Simulation summary

Within TASK on r2SCAN+rVV10 geometries, 2H-MoS2 (P63/mmc) with a substitutional Cl_S density of 7.7×10²⁰ cm⁻³ (2.08% of the S sublattice) (bulk van der Waals crystal, ordered neutral dopants, lattice fixed at undoped-host r2SCAN+rVV10 values, m (Cs) site, without spin-orbit coupling) (remark: not checked against measurements; another form is close in energy, and other methods may prefer it) is found to have a chlorine character of the conduction band edge of 0.9 % and a conduction band edge spin splitting (minority minus majority) of -0.001 eV.